formula  system  functional  remark  result
aminated m-HfO₂(001) (3.8 bridging NH₂/nm², 3.8 bridging OH/nm²)  etch step *Hf + *NH2 + HBr(g) → *Hf-Br + NH3(g) (HBr turning NH2 into NH3), 1.06 nm² surface cell  HSE06-D3(BJ)//r2SCAN+rVV10  not checked against measurements; a better way to the gas may need less; no saddle was found; the surface is metastable, as it has a lower form  overall barrier height with desorption, max(E_j − E_i) for state j after state i 1.18 eV
C penetration into W(110)  1.8 C/nm², most stable site at depth ≤ 2.15 Å → most stable site at 2.15–4.3 Å depth  RPBE on rescaled rev-vdW-DF2 geometries  -  E_a (overall, without ZPE) 2.46 eV
Mo(110) at a terrace loading of 3.6 F/nm²  etch step *MoOF + *F → MoOF2(g) (the Mo is an adatom, and takes F from the terrace), 1.12 nm² surface cell  r2SCAN+rVV10  not checked against measurements; a higher saddle may lie on the way; a lower path may exist; the open-shell product is less sure  overall barrier height with desorption, max(E_j − E_i) for state j after state i 5.16 eV
Cl-covered Si(001)-2×1  reaction SiH4(g) + Cl* → H* + SiH3Cl(g) (exchange with a surface group; the two bonds swap partners) at a surface Ge atom next to Si, 2.36 nm² cell  r2SCAN+rVV10  not checked against measurements; includes a rearrangement after desorption; other bonds change too  overall kinetic barrier for reaction and desorption (largest cumulative climb between any state and a later one) 1.36 eV